Simulation summary

When the band of the Hf-O stretch of O bonded to Hf and Si (mixed with the O-Si stretch of SiH3 bonded to O; one mode per cell) at the reacting site after the step Hf-O-H* + SiH3(NiPr2) → Hf-O-SiH3* + HNiPr2 (earlier: HfCl4 binds at O-H and loses Cl as HCl, then H2O replaces the grafted group's Cl with OH, releasing HCl (three times)) on (101) surface of α-cristobalite SiO2 with 4.9 Q³ silanols/nm² (1.6 nm² supercell) is calculated with r²SCAN+rVV10 (remark: the product may have lower forms; less sure, as it couples to atoms that were held), the relative contribution of the named vibration to the band is 46 %.